r2SCAN+rVV10 gives the reaction Cl* + aniline → NHPh* + HCl on Si(100)-(2×1), with one Cl on each dimer atom (1.18 nm² cell) (remark: this method missed its lab check on barriers; the saddle may be that of another motion) an E<sub>TS</sub> − E<sub>IS</sub>, with the adsorbed state as initial state (IS) of 0.85 eV and a TS energy relative to separated reactants of 0.46 eV. optB88-vdW//r2SCAN+rVV10 predicts that the reaction O-H* + Ru(EtCp)(dmpd) → O-Ru(EtCp)* + Hdmpd (Ru(EtCp)(dmpd) = (2,4-dimethylpentadienyl)(ethylcyclopentadienyl)ruthenium) on amorphous Al2O3 with 7.2 OH per nm² (1.11 nm² cell) (remark: r2SCAN+rVV10 missed its lab check on barriers; crowded by its periodic images; one patch of a glass that a learned potential made; the slab has a lower form) has an E<sub>TS</sub> − E<sub>IS</sub>, with the adsorbed state as initial state (IS) of 1.20 eV and a TS energy relative to separated reactants of -0.23 eV. r2SCAN+rVV10 gives the reaction thiophene → C4H3S* + H* (by C-H scission) on pristine Cu(111) (0.88 nm² cell) (remark: this method missed its lab check on barriers) an E<sub>TS</sub> − E<sub>IS</sub>, with the adsorbed state as initial state (IS) of 1.25 eV and a TS energy relative to separated reactants of 0.41 eV. rev-vdW-DF2//r2SCAN+rVV10 gives the reaction SiMe3(NMe2) → SiMe3* + NMe2* (with further changes of bonds; SiMe3(NMe2) = (dimethylamino)trimethylsilane) on amorphous HfO<sub>2</sub> with 6.7×10¹⁴ OH/cm² (1.19 nm² cell) (remark: r2SCAN+rVV10 missed its lab check on barriers; one patch of a glass that a learned potential made) an E<sub>TS</sub> − E<sub>IS</sub>, with the adsorbed state as initial state (IS) of 1.45 eV and a TS energy relative to separated reactants of 0.57 eV. optB88-vdW//r2SCAN+rVV10 predicts that the reaction iPrOH → C3H7O* + H* (by C-H scission; iPrOH = isopropanol) on pristine Mo(110) (1.12 nm² cell) (remark: r2SCAN+rVV10 missed its lab check on barriers) has an E<sub>TS</sub> − E<sub>IS</sub>, with the adsorbed state as initial state (IS) of 0.78 eV and a TS energy relative to separated reactants of -0.30 eV. r2SCAN+rVV10 predicts that the reaction OH* + BuPO3H2 → O2P(OH)Bu* + H2O (BuPO3H2 = butylphosphonic acid) on TiN(111) with θ(O) = 1 at the next N sites and θ(H) = 1/3 on top of the O (0.93 nm² cell) (remark: this method missed its lab check on barriers; from a constrained structure, not a true saddle) has an E<sub>TS</sub> − E<sub>IS</sub>, with the adsorbed state as initial state (IS) of 2.41 eV and a TS energy relative to separated reactants of 0.79 eV. r2SCAN+rVV10 predicts that the etch step (*O)2SiF2 + NH3(g) → (*O)SiF2(NH2) + *OH (NH3 breaking the Si-O back bond) on hydroxylated α-quartz SiO<sub>2</sub>(0001) (9.7 geminal silanols/nm²) (1.44 nm² cell) (remark: this method missed its lab check on barriers; a higher saddle may lie on the way) has an E(TS) − E(adsorbed reactants) of 1.67 eV, a barrier height relative to the separated reactants of 0.86 eV and an E<sub>a</sub>,rev of 0.37 eV. RPBE//r2SCAN+rVV10 gives the reaction Si2H6(g) → SiH3* + SiH3* (dissociative adsorption) at the two atoms of one dimer (bare Ge and bare Ge) on pseudomorphic Si<sub>0.5</sub>Ge<sub>0.5</sub>(001)-2×1 on the Si lattice (−2.0% strain), with co-adsorbed H on sites surrounding the reaction site (2.36 nm² cell) (remark: r2SCAN+rVV10 missed its lab check on barriers; one random arrangement of the alloy) a surface reaction barrier from the adsorbed reactant, E<sub>act</sub> of 0.61 eV, a transition state energy with respect to the isolated reactants of 0.95 eV, an E<sub>a</sub>,rev of 2.12 eV and a maximum uphill energy along the reaction pathway, from any state to any later one of 0.95 eV. RPBE//r2SCAN+rVV10 predicts that the etch step (*Ge)3GeH + HCl(g) → (*Ge)3GeCl + H2(g) (HCl replacing H) on Ge(111) surface with each topmost Ge atom bonded to one H atom (1.25 nm² cell) (remark: r2SCAN+rVV10 missed its lab check on barriers) has an E(TS) − E(adsorbed reactants) of 1.33 eV, a barrier height relative to the separated reactants of 1.36 eV, a reverse activation energy relative to the adsorbed products of 1.92 eV and an overall activation barrier including desorption (largest uphill energy difference from any state to a later one) of 1.36 eV. r2SCAN+rVV10 predicts that the reaction Co(CO)3(NO) → Co(CO)2(NO)* + CO on amorphous Si<sub>3</sub>N<sub>4</sub> with surface densities of 4.3 NH<sub>2</sub> and 4.3 NH per nm² (1.16 nm² cell) (remark: this method missed its lab check on barriers; its edge-sharing tetrahedra may be unusually reactive; one patch of a glass that a learned potential made; the adsorbed and transition states count from slightly different forms of the surface; the slab has a lower form) has an E<sub>TS</sub> − E<sub>IS</sub>, with the adsorbed state as initial state (IS) of 1.11 eV. ωB97M-V//r2SCAN+rVV10 gives the ligand transfer F* + SiHCl(CH3)2 → Cl* + SiHF(CH3)2, which hands Cl to a top Al atom (originally bonded to 5 F) on alpha-AlF<sub>3</sub> (01-12), 5-fold coordinated site (1.92 nm² cell) (remark: r2SCAN+rVV10 missed its lab check on barriers) a forward activation barrier starting from the adsorbed reactant of 0.60 eV, a TS energy relative to separated reactants of -0.50 eV and a reverse activation energy from the adsorbed products of 0.47 eV. r2SCAN+rVV10 predicts that the reaction As-As + H2O → As-OH + H-As of one molecule with one As-As bond in a-As<sub>2</sub>Se<sub>3</sub> (at the bond with the lowest transition state found) (remark: barely checked against measurements; a learned potential made the glass; probably about 0.2 eV too low, to judge by coupled cluster on molecules; a higher saddle may lie on the way) has an activation barrier ΔE‡ referenced to the molecule's most stable precursor state at the bond of 1.23 eV. optB88-vdW//r2SCAN+rVV10 predicts that the reaction Mo(PhEt)2 → C16H19Mo* + H* (by C-H scission; Mo(PhEt)2 = bis(ethylbenzene)molybdenum) at a full inhibitor layer of pyridine (bound by pyridine → C5H4N* + ½ H2; 4.7 per nm²) on pristine W(110) (1.48 nm² cell) (remark: not checked against measurements; the inhibitors move aside, over an unknown barrier) has an E<sub>TS</sub> − E<sub>IS</sub>, with the adsorbed state as initial state (IS) of 2.21 eV. rev-vdW-DF2//r2SCAN+rVV10 predicts that the reaction CH3* + H* → CH2* + H2(g) (elimination from an adsorbed fragment; the group's H leaves with the other site's H) at two bonded surface atoms (Ga-CH3 and N-H) on otherwise clean GaN(10-10) (1.32 nm² cell) (remark: not checked against measurements) has an energy barrier of 4.24 eV. ωB97M-V//r2SCAN+rVV10 gives the reaction O-H* + MoOF4 → O-MoF4(OH)* on a-MoO<sub>3</sub> surface (4.1 OH nm⁻²) representing the native oxide of molybdenum (1.46 nm² cell) (remark: r2SCAN+rVV10 missed its lab check on barriers; from a constrained structure, not a true saddle; one patch of a glass that a learned potential made) an E<sub>TS</sub> − E<sub>IS</sub>, with the adsorbed state as initial state (IS) of 1.38 eV and a TS energy relative to separated reactants of 0.47 eV. rev-vdW-DF2//r2SCAN+rVV10 predicts that the reaction O-H* + SiCl4 → O-SiCl3* + HCl (first ligand exchange) on OH-terminated anatase TiO<sub>2</sub>(001) with 4.7 terminal OH groups per nm² (1.28 nm² cell) (remark: r2SCAN+rVV10 missed its lab check on barriers; a lower path may exist; a more strongly bound state lies off this path; the saddle covers only part of the step) has a surface reaction barrier from the adsorbed reactant, E<sub>act</sub> of 0.73 eV and an overall barrier height, largest energy difference between any state and a later, higher one, counting desorption of 0.73 eV. r2SCAN+rVV10 predicts that the reaction O-H* + Hf(NEtMe)4 → O-Hf(NEtMe)3* + HNEtMe (first ligand exchange) on hydroxylated wurtzite ZnO(0001) surface with a bridging OH density of 5.6 nm⁻² (1.08 nm² cell) (remark: this method missed its lab check on barriers; crowded by its periodic images; other bonds change too; the polar slab has an unscreened field) has a forward barrier from the beginning of the reaction path of 0.18 eV, a transition state energy with respect to the isolated reactants of -2.75 eV and a reverse activation energy from the adsorbed products of 0.65 eV. optB88-vdW//r2SCAN+rVV10 predicts that the reaction MoCl5 → MoCl4* + Cl* on hydroxylated monoclinic ZrO2(-111), with 4.5 bridging OH per nm² (1.33 nm² cell) (remark: r2SCAN+rVV10 missed its lab check on barriers; an unconfirmed saddle; includes a rearrangement of the surface; other bonds change too; the saddle may be that of another motion) has an E<sub>TS</sub> − E<sub>IS</sub>, with the adsorbed state as initial state (IS) of 0.28 eV. r2SCAN+rVV10 gives the reaction C5H14NSi* + H2O → SiMe3(NMe2) + OH* at a full inhibitor layer of (dimethylamino)trimethylsilane (bound by SiMe3(NMe2) → SiC5H14N* + ½ H2; 1.8 per nm²) on pristine Pt(111) (1.67 nm² cell) (remark: this method missed its lab check on layers' densities and losses) an E<sub>TS</sub> − E<sub>IS</sub>, with the adsorbed state as initial state (IS) of 1.49 eV, a TS energy relative to separated reactants of 1.06 eV, a reaction energy from the separated reactants to the adsorbed products of 0.47 eV, a net reaction energy with reactants and products at infinite separation of 1.73 eV and a desorption energy E<sub>des</sub> of the gas-phase product of 1.25 eV. ωB97M-V//r2SCAN+rVV10 predicts that the reaction CH3(g) + H* → CH4(g) (abstraction by a radical) at a surface Si atom on H-covered 3C-SiC(001)-2×1 (1.52 nm² cell) (remark: r2SCAN+rVV10 missed its lab check on barriers) has a surface reaction barrier from the adsorbed reactant, E<sub>act</sub> of 0.33 eV, a transition state energy with respect to the isolated reactants of 0.15 eV, a reverse activation energy from the adsorbed products of 1.17 eV and an overall barrier height, largest energy difference between any state and a later, higher one, counting desorption of 0.33 eV. RPBE//r2SCAN+rVV10 predicts that the reaction H* + H* → H2(g) (recombinative desorption) at neighbouring atoms of two dimers in one row (Si-H and Si-H) on hydrogen-passivated silicon (001) 2×1 surface with one Sb neighbour in the top layer, at the nearest equivalent site not bonded to the reaction site (no H on Sb, 2.36 nm² cell) (remark: r2SCAN+rVV10 missed its lab check on barriers) has an energy barrier of 2.13 eV, a reverse activation energy from the adsorbed products of 0.01 eV and an overall barrier height, largest energy difference between any state and a later, higher one, counting desorption of 2.13 eV. RPBE//r2SCAN+rVV10 gives the etch step *AlF + *NH + HCl(g) → *AlF-Cl + *NH-H (HCl splitting its H-Cl bond over AlF and NH) on AlN(10-10) with each surface Al terminated by one F and each surface N by one H (0.93 nm² cell) (remark: not checked against measurements) an E(TS) − E(adsorbed reactants) of 2.48 eV, a barrier height relative to the separated reactants of 2.49 eV and an E<sub>a</sub>,rev of 0.18 eV. rev-vdW-DF2//r2SCAN+rVV10 predicts that the reaction SiH4(g) + Cl* → H* + SiH3Cl(g) (exchange with a surface group; the two bonds swap partners) at a surface Si atom on Cl-covered pseudomorphic Si<sub>0.75</sub>Ge<sub>0.25</sub>(001)-2×1 with the in-plane lattice of Si, film strain −1.0% (2.36 nm² cell) (remark: not checked against measurements; one random arrangement of the alloy) has a surface reaction barrier from the adsorbed reactant, E<sub>act</sub> of 1.46 eV, a transition state energy with respect to the isolated reactants of 1.34 eV and a reverse activation energy from the adsorbed products of 1.26 eV. ωB97M-V//r2SCAN+rVV10 gives the reaction O-H* + Hf(NMe2)4 → O-Hf(NMe2)3* + HNMe2 (first ligand exchange) on hydroxyl-covered (0001) face of hexagonal La<sub>2</sub>O<sub>3</sub> with an areal density of 10.0 OH nm⁻² (1.20 nm² cell) (remark: r2SCAN+rVV10 missed its lab check on barriers) a surface reaction barrier from the adsorbed reactant, E<sub>act</sub> of 0.45 eV, a transition state energy with respect to the isolated reactants of -1.70 eV, a reverse activation energy from the adsorbed products of 0.38 eV and an overall barrier height, largest energy difference between any state and a later, higher one, counting desorption of 0.74 eV.